crystal  space group  system  functional  γ_surf [J/m²]
Cu2CdSnTe4 (101) surface  I-42m  terminated by half a layer of Cd over Te  r²SCAN+rVV10  0.6
Sc2Fe3Si5 (101) surface  P4/mnc  terminated by ScSi over Si  r2SCAN  1.6
UOsB4  Cmmm  (110) surface, ending in 2 B over U  r2SCAN  2.8
orthorhombic Ca2Ge (001) surface  -  terminated by Ca over Ge  r2SCAN  0.7
BaP4Te2  Pnma  (100) surface, ending in Te over Ba  r²SCAN+rVV10  0.4
W3O7(PO4)  P212121  (011) facet, terminated by WO (out of WO2) over O (out of WO2) and OP  r2SCAN  1.8
LiSCN (011) surface  Pnma  terminated by S over Li  r2SCAN  0.1
TbO(OH)  P21/m  (001) facet, terminated by O over H  r2SCAN  0.5
half-Heusler YPdSb (100) surface  F-43m  terminated by half a layer of Pd over YSb  r2SCAN  1.1
LuNi4Au  F-43m  (110) surface, ending in half a plane of Ni over LuNi2Au  r2SCAN  2.0
Ba2H3Br  P-3m1  (10-10) surface, ending in half a plane of HBr over BaH  r2SCAN  0.5
BaTiSeS2 (130) surface  C2221  terminated by Se (out of SeS) over S (out of SeS) and Ba2Ti2S2  r2SCAN  0.4
C6H6O4 (10-2) surface  P21/m  terminated by half a layer of H over H (out of CH), C (out of C2O), O (out of H2O), O (out of C2H2O), C2H2 (out of C2H2O), 2 H (out of H2O), CO (out of C2O), C (out of CH), CO, half a layer of H and CO  r²SCAN+rVV10  0.2
V4SiSb2 (100) surface  I4/mcm  terminated by V over Sb  r2SCAN  1.8
Ba2BiAlS5  Cmc21  (010) surface, ending in S over S  r²SCAN+rVV10  0.7
marcasite FeTe2  Pnnm  (101) surface, ending in Te over Fe  r2SCAN  0.7
Cs2Ni(NO3)4 (010) surface  P-1  terminated by half a layer of O over half a layer of O, half a layer of O, N, half a layer of O and N  r²SCAN+U  0.3
TlHgAsS3 (001) surface  Cmce  terminated by Tl over AsS2  r²SCAN+rVV10  0.2
Y2Co (20-1) surface  C2/m  terminated by Y over Y and Co  r2SCAN  0.7
Ho2Al3Si2 (001) surface  C2/m  terminated by Si over Ho  r2SCAN  1.3
FeVO4-II (011) surface  -  terminated by 3 O over O  r²SCAN+U  0.6
SrO2 (010) surface  Pnma  terminated by SrO2 over SrO2  r2SCAN  0.7
Cr2P5O16 (010) surface  P2/c  terminated by 2 P over 4 O  r2SCAN  1.0
CsCl-type VMn (111) surface  -  terminated by half a layer of Mn over V  r2SCAN  2.5